HSE06-D3(BJ)//r2SCAN+rVV10 gives the etch step (*O)2HfF2 + HCl(g) → (*O)HfClF2···*OH (HCl adding across the Hf-O back bond; once the site has reacted with 1 HF; Hf in place of the reacting Si atom; the site also has a dative bond to *OH) on (101)-oriented α-cristobalite SiO2 with 4.9 single surface silanol groups per square nanometer (cell area 1.63 nm²) (remark: not checked against measurements) an adsorption energy of the pre-reaction complex (negative if exothermic) of -0.38 eV, an E(product) − E(separated reactants) of -0.55 eV and a product energy relative to the separated reactants at the best site found of -0.65 eV.
RPBE//r2SCAN+rVV10 gives the reaction Si3H8(g) → Si3H7* + H* (dissociative adsorption) at the two atoms of one dimer (bare Si and bare Si) on bare Si(001)-2×1 surface (2.36 nm² supercell) (remark: not checked against measurements) a precursor-state adsorption energy before reaction (negative = bound) of 0.19 eV and an energy of the product relative to the separated reactants of -1.66 eV.
HSE06-D3(BJ)//r2SCAN+rVV10 gives the reaction AlCl3(g) → AlCl2* + Cl* (dissociative adsorption; AlCl2 goes to the Si atom and Cl to the C atom) at an atom of a step's edge and a top atom bonded to it (bare Si and bare C) on stepped 4H-SiC(000-1) surface with bilayer steps, H-terminated except at the reaction site (2.62 nm² supercell) (remark: not checked against measurements) a precursor-state adsorption energy before reaction (negative = bound) of -3.63 eV and an energy of the product relative to the separated reactants of -1.37 eV.
RPBE//r2SCAN+rVV10 predicts that the etch step (*N)SiF3 + HCl(g) → *NH + SiClF3(g) (HCl breaking the last Si-N back bond; once the site has reacted with 2 HF) on amorphous Si3N4 with 4.3 F and 4.3 NH per nm² (at the Si that starts bonded to F at 1.57, F at 1.57, F at 1.58 and N at 1.68 Å, whose 1.68 Å bond breaks, 1.16 nm² cell) (remark: not checked against measurements; one patch of a glass that a learned potential made; one site of one small amorphous model; the reference surface relaxed to a lower form; the surface is metastable, as it has a lower form) has an adsorption energy of the pre-reaction complex (negative if exothermic) of 0.02 eV.
r2SCAN+rVV10 predicts that the reaction Mg(C5H5)2(g) + H* → MgC5H5* + C5H6(g) (exchange with a surface group; the molecule's C atom bonds to the surface group's H atom, and the rest of the molecule stays on the surface) at a surface P atom on H-terminated GaP(001)-(2×2) (every dimer bearing a single H, lateral cell area of 1.18 nm²) (remark: not checked against measurements) has a precursor-state adsorption energy before reaction (negative = bound) of -0.73 eV, an energy of reaction between isolated reactants and isolated products of 0.17 eV, a pre-desorption reaction energy, from separated reactants to adsorbed products of -0.26 eV and an energy required to desorb the gaseous product of 0.43 eV.
rev-vdW-DF2//r2SCAN+rVV10 gives the etch step (*Si)SiF3 + HF(g) → *SiH + SiF4(g) (HF breaking the last Si-Si back bond; once the site has reacted with 2 HF) on dimerized Si0.5Ge0.5(100)-(2×1) with all dimer atoms singly capped by hydrogen (reactant geometry at the Si center: r(Si-F) = 1.58, 1.59, 1.59 Å, r(Si-Si) = 2.33 Å, the 2.33 Å bond dissociates, in-plane cell area 1.22 nm²) (remark: not checked against measurements; one random arrangement of the alloy) an adsorption energy of the pre-reaction complex (negative if exothermic) of -0.23 eV.
RPBE//r2SCAN+rVV10 predicts that the ligand transfer O* + Hacac → O-H* + acac*, which hands acac to a top Ti atom (originally bonded to 5 O) on pristine (101) facet of anatase TiO2 (1.55 nm² supercell) (remark: not checked against measurements) has an adsorption energy of the unreacted molecule (negative = exothermic) of 0.07 eV and an E(product) − E(separated reactants) of -0.05 eV.
HSE06-D3(BJ)//r2SCAN+rVV10 gives the etch step *Hf + *OH + HF(g) → *Hf-F + H2O(g) (HF turning OH into H2O) on a-HfO2 with 6.7 OH/nm² (1.19 nm² supercell) (remark: not checked against measurements; one patch of a glass that a learned potential made) an adsorption energy of the unreacted molecule (negative = exothermic) of -0.95 eV and a reaction energy from the separated reactants to the separated products, at the best site found of -0.72 eV.